compound  system  method  remark  result
chlorinated monoclinic HfO2(-111), with 2.3 terminal Cl and 6.9 bridging Cl per nm²  bis(ethylbenzene)molybdenum adsorbed, 1.31 nm² cell  transition-state theory on optB88-vdW//r2SCAN+rVV10  not checked against measurements; an electron probably moves on adsorption; includes the strain of a crowded layer  Arrhenius activation energy for molecular desorption (250 °C) 1.10 eV; base-10 logarithm of the rate constant for desorption of the intact molecule in s⁻¹ at 150 °C 4.9; base-10 logarithm of the rate constant for desorption of the intact molecule in s⁻¹ at 250 °C 7.4; base-10 logarithm of the rate constant for desorption of the intact molecule in s⁻¹ at 350 °C 9.1; base-10 logarithm of the rate constant for desorption of the intact molecule in s⁻¹ at 450 °C 10.3
bare W(110)  reaction C2H5S2* → C2H5S* + S* at a full inhibitor layer of 1,2-ethanedithiol (bound by ethanedithiol → C2H5S2* + ½ H2; 3.4 per nm²), 1.48 nm² cell  r2SCAN+rVV10  -  S–C separation at the saddle point for the bond that breaks 2.22 angstrom; lower bound on the imaginary frequency along the reaction coordinate at the transition state 330 cm^-1; zero-point energy (ZPE) correction to the activation barrier -0.06 eV
(101)-oriented α-cristobalite SiO2 with single ≡Si–OH groups at a surface concentration of 4.9 nm⁻²  reaction Ru(tmm)(CO)3 → Ru(tmm)(CO)2* + CO (Ru(tmm)(CO)3 = tricarbonyl(trimethylenemethane)ruthenium) at a full inhibitor layer of (dimethylamino)trimethylsilane (bound by SiMe3(NMe2) + H* → SiC3H9* + C2H7N; 2.5 per nm²), less one molecule per cell,, 1.63 nm² surface unit cell  HSE06-D3(BJ)//r2SCAN+rVV10  not checked against measurements  apparent activation energy relative to the separated reactants 1.16 eV; transition-state energy relative to the adsorbed state 1.93 eV; shift of the transition-state energy by the inhibitor, inhibited less uninhibited surface, each at its best site 0.08 eV; ΔEr for forming the adsorbed products from the non-interacting reactants 0.71 eV; reaction energy including product desorption, relative to the separated reactants 0.98 eV
bare TiN(100) surface  reaction [C4H10N]* + MoCl5 → Cl* + [C4H10N]MoCl4* at a full inhibitor layer of butylamine (bound by BuNH2 → C4H10N* + ½ H2; 5.6 per nm²), less one molecule per cell,, 1.78 nm² supercell, gas pressure 10 Pa  transition-state theory on rev-vdW-DF2//r2SCAN+rVV10  not checked against measurements; from a constrained structure, not a true saddle; no saddle was found; with estimated vibrations  log₁₀ of the forward reaction rate per surface site (s⁻¹) at 400 °C, back reaction ignored 4.1